Calculated properties

Nb₃YO₆ (P6₃22, no. 182); DFT (r2SCAN); shear modulus: 104 GPa; Young's modulus: 261 GPa
YPt3B (P4mm); DFT (r2SCAN); shear modulus: 63 GPa; Young's modulus: 170 GPa
As₂TeO₈ (P2₁/c, no. 14); r²SCAN+rVV10; shear modulus: 83 GPa; Young's modulus: 189 GPa
Zr₃O₃N₂ (Cmcm, no. 63); DFT (r2SCAN); shear modulus: 74 GPa; Young's modulus: 196 GPa
Tm₁₂Ca₃H₄O₁₂F₁₄ (P-3m1, no. 164); DFT (r2SCAN); shear modulus: 61 GPa; Young's modulus: 155 GPa
InBiTl₂S₄ (R-3m, no. 166); DFT (r2SCAN); shear modulus: 23 GPa; Young's modulus: 59 GPa
AlGa₃Cu₃ (P-3m1, no. 164); DFT (PBEsol); shear modulus: 37 GPa; Young's modulus: 99 GPa
Ba2LaCu3O7 (Pmmm); DFT (r2SCAN); shear modulus: 62 GPa; Young's modulus: 160 GPa
Sn₂ZnCdSb₄ (I-4, no. 82); r²SCAN+rVV10; shear modulus: 23 GPa; Young's modulus: 60 GPa
MgCu₂SiTe₄ (I-42m, no. 121); r²SCAN+rVV10; shear modulus: 22 GPa; Young's modulus: 59 GPa
SnSr₃I₂ (Fddd, no. 70); r²SCAN+rVV10; shear modulus: 13 GPa; Young's modulus: 32 GPa
AgNa₃Te₂ (Ibam, no. 72); r²SCAN+rVV10; shear modulus: 8 GPa; Young's modulus: 20 GPa